Computed values

At the PBEsol+DMFT level, vanadium incorporated on the antimony sublattice in chalcostibite copper antimony disulfide (substitution level 1/8) shows a largest lasting moment of a d shell in the paramagnet of 2.673 μB and a largest instantaneous moment of a d shell of 2.933 μB. At the PBEsol+DMFT level, lead tin ruthenium oxide (PbSnRu2O6) (R3) shows a largest lasting moment of a d shell in the paramagnet of 0.777 μB and a largest instantaneous moment of a d shell of 1.423 μB. At the PBEsol+DMFT level, bromine incorporated on the selenium sublattice in vanadium selenide (V2Se) (P4/nmm) (substitution level 1/8) shows a largest lasting moment of a d shell in the paramagnet of 0.333 μB and a largest instantaneous moment of a d shell of 1.952 μB. According to PBEsol+DMFT, RuInSn (P4/mbm) has a largest lasting moment of a d shell in the paramagnet of 0.101 μB, a largest instantaneous moment of a d shell of 1.447 μB and a mass enhancement of the quasiparticles of 1.133. According to PBEsol+DMFT, VNbO4 (Pbcn) has a largest lasting moment of a d shell in the paramagnet of 1.851 μB and a largest instantaneous moment of a d shell of 2.127 μB. According to PBEsol+DMFT, a (100) slab of scandium cobalt antimonide (ScCo4Sb2) (P42/mnm) (d_slab = 7.3 Å) has a largest lasting moment of a d shell in the paramagnet of 1.320 μB, a largest instantaneous moment of a d shell of 1.730 μB and a mass enhancement of the quasiparticles of 2.929. At the PBEsol+DMFT level, Hf5VNb2Co4 (I4/mmm) shows a largest lasting moment of a d shell in the paramagnet of 0.957 μB, a largest instantaneous moment of a d shell of 2.112 μB and a mass enhancement of the quasiparticles of 1.615. According to PBEsol+DMFT, L12 FePt3 (Pm-3m) has a largest lasting moment of a d shell in the paramagnet of 2.890 μB and a largest instantaneous moment of a d shell of 3.037 μB. At the PBEsol+DMFT level, lanthanum cobalt arsenide (LaCoAs2) (P4/nmm) shows a largest lasting moment of a d shell in the paramagnet of 0.468 μB and a largest instantaneous moment of a d shell of 1.484 μB. According to PBEsol+DMFT, the W-Pt-Ni compound WPt6Ni (P4/mmm) has a largest lasting moment of a d shell in the paramagnet of 0.753 μB and a largest instantaneous moment of a d shell of 1.047 μB. According to PBEsol+DMFT, vanadium incorporated on the manganese sublattice in manganese palladium telluride (MnPdTe) (R3m) (substitution level 1/8) has a largest lasting moment of a d shell in the paramagnet of 4.195 μB and a largest instantaneous moment of a d shell of 4.250 μB. At the PBEsol+DMFT level, TaNbS4 (I41md) shows a largest lasting moment of a d shell in the paramagnet of 0.227 μB, a largest instantaneous moment of a d shell of 1.697 μB and a mass enhancement of the quasiparticles of 1.108. At the PBEsol+DMFT level, the (10-11) surface of Mn3Ga4 (R-3m) (3.5 Å film) shows a largest lasting moment of a d shell in the paramagnet of 3.736 μB and a largest instantaneous moment of a d shell of 3.833 μB. According to PBEsol+DMFT, a (10-10) slab of cobalt gallium germanide (Co2Ga2Ge) (P-3m1) (d_slab = 6.8 Å) has a largest lasting moment of a d shell in the paramagnet of 0.364 μB, a largest instantaneous moment of a d shell of 1.426 μB and a mass enhancement of the quasiparticles of 1.510. According to PBEsol+DMFT, lanthanum cobalt carbide (LaCoC2) (Amm2) has a largest lasting moment of a d shell in the paramagnet of 0.160 μB and a largest instantaneous moment of a d shell of 1.448 μB. At the PBEsol+DMFT level, a (100) slab of iron thallium selenide (Fe2TlSe2) (I4/mmm) (d_slab = 3.6 Å) shows a largest lasting moment of a d shell in the paramagnet of 2.661 μB and a largest instantaneous moment of a d shell of 2.829 μB. At the PBEsol+DMFT level, the V-Co-Ni compound VCo3Ni3 (P63/m) shows a largest lasting moment of a d shell in the paramagnet of 0.724 μB, a largest instantaneous moment of a d shell of 1.914 μB and a mass enhancement of the quasiparticles of 2.124. At the PBEsol+DMFT level, a neutral oxygen monovacancy (3-fold site) in NiBaSe2O8 (R-3) (36-atom simulation cell) shows a largest lasting moment of a d shell in the paramagnet of 1.885 μB and a largest instantaneous moment of a d shell of 1.919 μB. According to PBEsol+DMFT, a (10-10) slab of titanium chromium arsenide (TiCrAs) (P-62m) (d_slab = 17.0 Å) has a largest lasting moment of a d shell in the paramagnet of 2.963 μB and a largest instantaneous moment of a d shell of 3.367 μB. At the PBEsol+DMFT level, a 2D form of manganese(II) fluorosulfate (P-3) (3L) shows a largest lasting moment of a d shell in the paramagnet of 4.862 μB and a largest instantaneous moment of a d shell of 4.876 μB. According to PBEsol+DMFT, niobium incorporated on the scandium sublattice in Sc-Ir-Co-Ga compound ScIrCoGa (F-43m) (substitution level 1/8) has a largest lasting moment of a d shell in the paramagnet of 0.414 μB and a largest instantaneous moment of a d shell of 1.652 μB. At the PBEsol+DMFT level, O substituting for N (next to 3 V and 3 W) in CrV2WN4 (P-6m2) (1 in 16) shows a largest lasting moment of a d shell in the paramagnet of 0.570 μB and a largest instantaneous moment of a d shell of 2.002 μB. At the PBEsol+DMFT level, a 2D form of niobium vanadium telluride (Nb3VTe8) (R-3m) (2L) (remark: not the ground state) shows a largest lasting moment of a d shell in the paramagnet of 1.983 μB and a largest instantaneous moment of a d shell of 2.546 μB. According to PBEsol+DMFT, the Sc-Zr-Rh compound ScZr3Rh12 (P4/mmm) has a largest lasting moment of a d shell in the paramagnet of 0.099 μB and a largest instantaneous moment of a d shell of 1.253 μB. According to PBEsol+DMFT, VHfSi2O7 (C2) has a largest lasting moment of a d shell in the paramagnet of 2.945 μB and a largest instantaneous moment of a d shell of 3.005 μB. At the PBEsol+DMFT level, a (10-11) slab of strontium manganese fluoride (SrMn2F6) (P-31m) (d_slab = 3.5 Å) shows a largest lasting moment of a d shell in the paramagnet of 4.912 μB and a largest instantaneous moment of a d shell of 4.921 μB. At the PBEsol+DMFT level, palladium incorporated on the aluminum sublattice in β1-AlCu3 (Fm-3m) (substitution level 1/8) shows a largest lasting moment of a d shell in the paramagnet of 0.016 μB and a largest instantaneous moment of a d shell of 0.593 μB. According to PBEsol+DMFT, zinc incorporated on the cobalt sublattice in L21 AlCo2Mn (substitution level 1/16) has a largest lasting moment of a d shell in the paramagnet of 3.198 μB and a largest instantaneous moment of a d shell of 3.428 μB. At the PBEsol+DMFT level, a (110) slab of vanadium rhodium antimonide (VRhSb) (F-43m) (d_slab = 4.2 Å) shows a largest lasting moment of a d shell in the paramagnet of 1.323 μB, a largest instantaneous moment of a d shell of 2.282 μB and a mass enhancement of the quasiparticles of 2.439. At the PBEsol+DMFT level, tantalum incorporated on the calcium sublattice in calcium metavanadate (C2/m) (25% Ta doping) shows a largest lasting moment of a d shell in the paramagnet of 0.598 μB and a largest instantaneous moment of a d shell of 1.586 μB. At the PBEsol+DMFT level, palladium nickel sulfide (PdNi4S8) (F-43m) shows a largest lasting moment of a d shell in the paramagnet of 0.073 μB, a largest instantaneous moment of a d shell of 1.113 μB and a mass enhancement of the quasiparticles of 1.108. At the PBEsol+DMFT level, the Co-Pd-Ni compound Co4PdNi (P3m1) shows a largest lasting moment of a d shell in the paramagnet of 1.053 μB, a largest instantaneous moment of a d shell of 1.703 μB and a mass enhancement of the quasiparticles of 2.293.